formula; symmetry; case; functional; remark; result
short-circuited Mo(110)/Hf0.5Zr0.5O2(001)/Mo(110) capacitor with a polar Pca2_1 film; -; 8 cation planes, ordered alloy film, bcc Mo strained in-plane to the film, monodomain with abrupt interfaces, P from cubic fluorite, top electrode's first atomic layer swapped entirely for Ru, down-polarized (away from the top interface); LDA on r2SCAN+rVV10 geometries; not checked against measurements; out-of-plane electric field in the film (negative if it opposes the polarization) -2.1 MV/cm
the reactant complex of the gas-phase protolysis Sn(CH3)2F2 + HF → Sn(CH3)F3 + CH4; -; singlet; PBE0-D3(BJ)//ωB97X-D3(BJ); not checked against measurements; enthalpy at 298 K relative to the separated reactants -38.2 kJ/mol
anatase titanium dioxide; I41/amd; Y substitutional on Ti neighboring an Al substitutional on Ti (Y(Ti)–Al(Ti)), ground-state structure at each charge state q; r²SCAN; not checked against measurements; "lowest principal value of the elastic dipole (positive if it expands the crystal) (charge -2, Fermi level at the valence band top) 11.9 eV; middle principal value of the elastic dipole (positive if it expands the crystal) (charge -2, Fermi level at the valence band top) 18.1 eV; highest principal value of the elastic dipole (positive if it expands the crystal) (charge -2, Fermi level at the valence band top) 18.9 eV"
zirconium disilicide; Cmcm; vacancy-mediated Zr self-diffusion, self diffusion, a, b, c ordered c < a < b; RPBE on r2SCAN geometries; "not checked against measurements; a lower path may be missing; activation energies built on it missed their lab check"; "migration barrier (within the (010) plane) 5.03 eV; upper bound on the migration barrier (in all three dimensions) 5.05 eV"
amorphous In-Zn mixed oxide with a molar In-to-Zn ratio of 5:1; -; O atom (bonded to 1 In and 3 Zn at 1.94 to 2.10 Å), quenched structure 6, no defects; HSE06 on r2SCAN geometries; "such values missed their lab check; a learned potential made the glass"; quadrupole coupling C_Q of ¹⁷O 1.51 MHz
the reaction NH2* → NH* + H* on Si-terminated HfSi(210) (axes b < c < a); -; -; optB88-vdW//rev-vdW-DF2; not checked against measurements; reaction energy (each species adsorbed separately) -0.49 eV
CdI2-type hafnium disulfide; -; Bi substitutional on S (Bi(S)); HSE; "a further charge may be stable; a charge may not be stable; not checked against measurements"; highest stable charge 5 e
wurtzite-structure GaN containing 8.33 at.% lithium and 16.7 at.% zirconium relative to total cations; -; fully relaxed, single Ga36Zr8Li4N48 SQS, single domain; r²SCAN; not checked against measurements; "piezoelectric constant e33 1.64 C/m²; piezoelectric constant e31 -0.40 C/m²; piezoelectric constant e15 -0.28 C/m²; piezoelectric constant e31,f of a clamped film -1.07 C/m²"
amorphous Ga-Zn mixed oxide with a molar Ga-to-Zn ratio of 2:1; -; Ga atom (bonded to 5 O at 1.89 to 2.07 Å), quenched structure 5, no defects; r²SCAN; "such values missed their lab check; a learned potential made the glass"; "quadrupole coupling C_Q of ⁷¹Ga 9.0 MHz; field-gradient asymmetry η 0.34"
rutile GeO2; P42/mnm; Mo on Ge's site, charge +1, spin 1/2, about D2h symmetry, nucleus: Ge with 6 O at 1.87 to 1.94 Å, 3.47 Å from the atom with the most spin, mean of 4 alike; HSE; -; "quadrupole coupling eQVzz/h of ⁷³Ge 18.6 MHz; field-gradient asymmetry η 0.76; net spin on the atom (in its Voronoi cell) 0.005 electrons; net s spin on the atom (in its PAW sphere) 0.002 electrons; net p spin on the atom (in its PAW sphere) 0.003 electrons; net d spin on the atom (in its PAW sphere) 0.001 electrons"
the reaction Ni(dmap)2* → Ni(dmap)* + dmap* on Al-terminated NiAl(100); -; dmap: 1-dimethylamino-2-propoxide; harmonic transition-state theory on optB88-vdW//rev-vdW-DF2; "the same calculation in rev-vdW-DF2 missed its lab check on barriers; a bond is so stretched that an adsorbate may be little more than its pieces"; "log10 of the forward rate constant in s⁻¹ (200 °C) 11.1; log10 of the forward rate constant in s⁻¹ (300 °C) 11.4; log10 of the forward rate constant in s⁻¹ (400 °C) 11.6"
2H-molybdenum ditelluride; -; interstitial Ta atom (Ta(i)); G₀W₀@r2SCAN + r2SCAN+rVV10 relaxation energies; "a lower state may be missing; not converged with the cell's size; spin-orbit coupling matters here, and is left out; less sure for a partly filled d or f shell; not checked against measurements"; transition level above valence band (0/-1) 0.71 eV
aluminum nitride; -; interstitial N neighboring a Sc substitutional on Al (N(i)–Sc(Al)), charge 0, spin 1/2, about Cs symmetry, nucleus: Al with 4 N at 1.81 to 1.87 Å, 1.81 Å from the atom with the most spin, mean of 2 alike; PBEsol on HSE06 geometries; -; "quadrupole coupling eQVzz/h of ²⁷Al 4.80 MHz; net spin on the atom (in its Voronoi cell) 0.026 electrons"
x = 1.75 composition of a-SiOₓ modeled by Si40O70; -; reaction Si-Si + HBr → Si-Br + H-Si of one molecule with one Si-Si bond, one 2.3-Å bond chosen because its product lies low, the Si under attack bonded to 3 O and 1 Si, the departing Si to 3 O and 1 Si at 110°, 110° and 111° to that bond; r2SCAN on r2SCAN+rVV10 geometries; "barely checked against measurements; the glass is a bond-switching model; other bonds change too; probably about 0.2 eV too low, to judge by coupled cluster on molecules"; "transition-state energy (relative to the free gas and the empty glass) 2.66 eV; activation barrier (from the molecule's lowest state beside the bond) 1.20 eV"
Ru segregant at the N-terminated Ir(111)/TiN(111) coincidence interface; -; one solute per 1.02 nm² of interface, lattice-matched at 16:13 surface cells with a 13.9° twist, mismatch strain of 0.8% and 0.8% taken up by TiN; RPBE; "the same calculation in r2SCAN missed its lab check; an idealized interface, with no sites tried inside the TiN"; Rice-Wang change in the work of separation per solute atom (negative if embrittling) (solute on the Ir fracture surface) -1.14 eV
P-4m2 phase of InAlP2 with zinc substituted for 6.25% of its indium atoms (6.8×10²⁰ dopants per cm³); -; ordered alloy, periodically repeated neutral dopants, lattice constants fixed at the undoped r2SCAN values, no SOC; r²SCAN; not checked against measurements; "band velocity relative to the undoped band's (corrected for the array's band folding, at the Fermi surface) 0.99; spectral weight kept by the unfolded band (at the Fermi surface) 95 %; share of the band on Zn (at the Fermi surface) 2.7 %; share of the band on the replaced atom before doping (at the Fermi surface) 1.1 %"